Computed values

compound & symmetry & system & method & remark & IP [eV] & measured \\
\hline
wurtzite InAs & P63mc & (11-20) surface, 6.4 Å film & LDA & - & 5.43 & InAs (F-43m): ionisation energy 5.42 eV \\
In$_{2}$GaSb$_{3}$ & Imm2 & (010) face, film 20.7 angstroms in thickness & PBE & - & 4.42 & - \\
InYAl$_{2}$N$_{4}$ & P3m1 & (11$\bar{2}$0) face, film 6.8 angstroms in thickness & PBE0@PBE & - & 5.65 & - \\
Al3BN4 & - & sheet & PBEsol & - & 5.44 & - \\
rutile-type silicon(IV) oxide & - & (110) face, film 14.7 angstroms in thickness & PBE & - & 7.82 & SiO2 (amorphous): ionisation energy 9.4 eV \\
ScAl$_{3}$N$_{4}$ & Cm & (010) face, film 8.1 angstroms in thickness & LDA & - & 5.16 & - \\
MgZnO$_{2}$ & R$\bar{3}$m & (11$\bar{2}$0) face, film 7.6 angstroms in thickness & PBE & - & 4.80 & - \\
zincblende gallium bismide & - & (110) face, film 9.1 angstroms in thickness & WC & - & 3.91 & - \\
BiSb$_{3}$Se$_{4}$Te$_{2}$ & - & two-dimensional structure & PBE & - & 5.59 & - \\
Ga$_{2}$AlSbAs$_{2}$ & Imm2 & (100) face, film 8.3 angstroms in thickness & HSE06@PBE & - & 5.10 & - \\
Bi$_{2}$SeTe$_{2}$ & R3m & two-dimensional structure, layer count 3 & HSE06@PBE & doubtful & 5.85 & - \\
GST225 & Cm & (010) face, film 6.1 angstroms in thickness & HSE06 & - & 4.82 & - \\